Calculated properties

DFT (PBEsol) run on AlReSi (I4mm) finished: formation energy per atom = -0.51 eV per atom